When Ca<sub>3</sub>ZnO<sub>4</sub> (Pm-3m, #221) is calculated with HSE06@PBE, the computed E<sub>g</sub> is 2.6 eV.
When AlB2-type scandium diboride (-1% uniaxial strain along [11-20]) is calculated with DFT (LDA), the computed E<sub>g</sub> is 0.0 eV. In experiments on unstrained ScB2 (P6/mmm), the band gap is 0 eV (a metal, no gap).
We ran PW91 on InNaO (P4/mmm, #123) and found that its computed E<sub>g</sub> is 0.0 eV.
We ran mBJ on In4AlN5 (C2/m) (+2% biaxial strain in the (001) plane) and found that its computed E<sub>g</sub> is 1.3 eV.
We ran DFT (PBEsol) on Fe<sub>2</sub>Pt<sub>3</sub>Ni<sub>3</sub> (P4mm, #99) (+2% biaxial strain in the (001) plane) and found that its computed E<sub>g</sub> is 0.0 eV.
When Sn<sub>3</sub>C<sub>2</sub>Ge (I-4m2, #119) (+2% uniaxial strain along [110]) is calculated with DFT (PBEsol), the computed E<sub>g</sub> is 0.0 eV.
When PbMgS2 (R3m) is calculated with PBE0@PBE, the computed E<sub>g</sub> is 2.5 eV.
We ran DFT (PBEsol) on SnSiO4 (I41md) (+1.2% biaxial strain in the (001) plane) and found that its computed E<sub>g</sub> is 2.3 eV.
When Hf<sub>3</sub>TaFe<sub>8</sub> (P3m1, #156) is calculated with WC, the computed E<sub>g</sub> is 0.0 eV.
We ran DFT (PBEsol) on AuCu<sub>5</sub>Sn<sub>6</sub> (P-3m1, #164) (-1.5% biaxial strain in the (10-10) plane) and found that its computed E<sub>g</sub> is 0.0 eV.
We ran DFT (PBE) on BaSrZr<sub>2</sub>O<sub>6</sub> (Fm-3m, #225) (at 7.5 GPa) and found that its computed E<sub>g</sub> is 3.3 eV.
We ran HSE06@PBE on xenotime yttrium(III) phosphate (I4<sub>1</sub>/amd, #141) and found that its computed E<sub>g</sub> is 8.1 eV. Experiment gives it a band gap of 8.1 eV.
When HfMoTe<sub>4</sub> (P-6m2, #187) is calculated with rev-vdW-DF2, the computed E<sub>g</sub> is 0.0 eV.
When In<sub>4</sub>YAs<sub>3</sub>N<sub>8</sub> (P3m1, #156) is calculated with hybrid DFT (HSE06), the computed E<sub>g</sub> is 0.0 eV.
When GeSi<sub>2</sub> (Cm, #8) is calculated with HSE06@PBE, the computed E<sub>g</sub> is 0.9 eV.
We ran HSE06@PBE on SrAl<sub>2</sub>ZrO<sub>6</sub> (R32, #155) (at 8 GPa) and found that its computed E<sub>g</sub> is 5.6 eV.
When Sc<sub>2</sub>GaN<sub>3</sub> (I4/mmm, #139) is calculated with DFT (LDA), the computed E<sub>g</sub> is 0.3 eV.
We ran HSE06+D3(BJ)-ATM on SrCaRu<sub>2</sub>O<sub>6</sub> (I-42m, #121) and found that its computed E<sub>g</sub> is 0.0 eV.
When Pb<sub>2</sub>Sn<sub>4</sub>SSe<sub>5</sub> (Cm, #8) (-1.5% uniaxial strain along [001]) is calculated with HSE06@PBE (remark: doubtful: the gap is so narrow that the bands may be crossed or inverted), the computed E<sub>g</sub> is 0.0 eV.
We ran GW (G0W0@PBE) on elemental silicon and found that its computed E<sub>g</sub> is 1.2 eV. In experiments on it, the band gap is 1.12 eV (adamantine, 300 K).
When cotunnite strontium difluoride (+2.4% shear strain between [001] and [010]) is calculated with DFT (LDA), the computed E<sub>g</sub> is 6.6 eV.
When CuInF<sub>4</sub> (R-3m, #166) is calculated with r²SCAN+rVV10, the computed E<sub>g</sub> is 0.0 eV.
When SnPtS<sub>4</sub> (P2/m, #10) (+2% biaxial strain in the (100) plane) is calculated with PBE+D3(BJ), the computed E<sub>g</sub> is 0.5 eV.
When L10 NiFe (P4/mmm) (+3% biaxial strain in the (100) plane, other dimensions held) is calculated with DFT (PBEsol), the computed E<sub>g</sub> is 0.0 eV.